According to r2SCAN meta-GGA, CsRbIn2As2O (Cm) has a ρ of 5.000 g/cm^3, a mean nearest-neighbour (NN) spacing of 2.572 angstrom, an a of 13.15 angstrom, a lattice parameter b of 4.337 angstrom, a cell parameter along the c axis of 8.326 angstrom and a conventional-cell β of 120.8 deg.
At the HISS level, a neutral F monovacancy (V_F) in CoIrF6 (R-3) (periodic cell with 32 atoms) shows a total spin magnetic moment of the cell of 15 μ_B and a highest spin magnetic moment among all atomic sites of 2.732 μ_B.
At the HSE06 hybrid DFT level, the (11-20) surface of Zr2B (R3m) (9.5 Å film) (remark: doubtful: it includes the strain energy of another functional's geometry) shows an E_surf of 2.2 J/m².
According to HSE06 hybrid DFT, Pb substituting for Au (site 4 of 4) in Ba2Au5As3 (C222) (1 in 15) has a density of states within about 0.4 eV of the Fermi energy of 0.304 states/eV per atom.
At the mBEEF level, NbFeP (Pnma) shows a density of states within about 0.4 eV of the Fermi energy of 0.387 states/eV per atom.
According to r²SCAN-L, Hf4VN4 (I4/m) has a density of states within about 0.2 eV of the Fermi energy of 0.378 states/eV per atom.
According to DFT (PBEsol), TiV5S6 (P-31m) has a density of states within about 0.4 eV of the Fermi energy of 0.749 states/eV per atom.
According to r²SCAN+rVV10, a neutral Al monovacancy (V_Al) (site 1 of 9) in PtNiAl3 (P3m1) (pure-element reservoirs, 45-atom supercell) has a defect formation enthalpy ΔHf of 3.5 eV.
At the HSE06 hybrid DFT level, the (11-20) surface of Nb3WC4 (R-3m) (6.3 Å film) (remark: doubtful) shows a density of states within about 0.2 eV of the Fermi energy of 0.337 states/eV per atom.
According to mBEEF, As on the Te site (As_Te) (next to 2 Mn and 1 Ti) in a sheet of Ti2MnTe6 (sublattice concentration 1/18) has a density of states within about 0.4 eV of the Fermi energy of 0.343 states/eV per atom and a highest spin magnetic moment among all atomic sites of 3.534 μ_B.
According to DFT (PBEsol), a (101)-cut slab of CaGe3 (with a thickness of about 13 Å) has a work function Φ of 4.1 eV.
At the SevenNet-0 (machine-learned potential) level, the (100) facet of ordered Hf0.4Zr0.6C (C2/m) (slab thickness = 9.5 Å) shows an E_surf of 3.5 J/m².
At the r2SCAN meta-GGA level, Zr on the Ca site (Zr_Ca) (6-fold site) in Ca4IrO6 (R-3c) (sublattice concentration 1/16) shows a ΔE_sub of -2.7 eV.
According to AM05, Sr on the Bi site (Sr_Bi) in Bi2Si3O9 (P63/m) (sublattice concentration 1/4) (remark: doubtful: it includes the strain energy of another functional's geometry) has a ΔE_sub of -2.2 eV.
According to r²SCAN+SOC, the (11-20) surface of Zr2S (P-3m1) (14.1 Å film) has a work function Φ of 3.3 eV.
At the DFT (PBEsol) level, Sc3Pd2Ni (P4/mmm) shows a density of states within about 0.4 eV of the Fermi energy of 0.699 states/eV per atom.
According to r2SCAN meta-GGA, ZnWO4 (P21/c) has a calculated Eg^dir of 1.092 eV.
At the HSE06 hybrid DFT level, a neutral Zr monovacancy (v_Zr) (site 1 of 4) in Zr4VCN4 (P1) (pure-element reservoirs, 30-atom supercell) (remark: doubtful: it includes the strain energy of another functional's geometry) shows a defect formation enthalpy ΔHf of 3.3 eV.
At the DFT (PBEsol) level, the (010) facet of ordered In0.4Al0.6P0.6As0.4 (Cm) (slab thickness = 6.1 Å) shows a CBM depth below vacuum of 5.0 eV.
At the r2SCAN meta-GGA level, the (11-20) surface of Mg2YCu2Ge2 (R-3m) (6.3 Å film) (remark: doubtful: the cells may differ in a second way, such as a distortion that only some of them made, so their differences needn't come from the stated change) shows an E_surf of 1.2 J/m².
According to HSE06 hybrid DFT, the (110) facet of Ti2VFe (P4/mmm) (slab thickness = 8.3 Å) has a density of states within about 0.2 eV of the Fermi energy of 0.657 states/eV per atom.
According to r²SCAN+D4, the (11-20) facet of B4 MgS (slab thickness = 6.0 Å) has a valence band maximum below the vacuum level of 6.4 eV.
At the HSE06 hybrid DFT level, the (101) surface of Ca5Pd4Ag (P4/mmm) (6.9 Å film) shows a work function Φ of 3.1 eV.
According to r2SCAN meta-GGA, Tl on the In site (Tl_In) in ZnInAlTe4 (I-4) (sublattice concentration 1/8) has a ΔE_sub of 0.9 eV.